Computed values

r²SCAN run on C substituting for Si at the coincidence interface of C54 TiSi2(001) with Ru(0001), substituting on the most open Si site, one solute atom per 0.79 nm², matched at 1:3 surface cells, rotated by 29.9°, Ru strained by 2% and 1.4%, with a the shortest axis and c the longest (remark: not checked against measurements; an idealized interface, with no sites tried inside the Ru) finished: segregation energy from its most stable form, off the lattice sites beside an empty Si site, in bulk TiSi2 (negative if bound) = -0.38 eV
RPBE run on C substituting for Si at the (101) twin boundary in C54 TiSi2, one solute atom per 0.80 nm², with a the shortest axis and c the longest (remark: not checked against measurements; the solute relaxes over 1 Å off that site) finished: segregation energy from its most stable form, off the lattice sites beside an empty Si site, in bulk TiSi2 (negative if bound) (most stable site) = -1.51 eV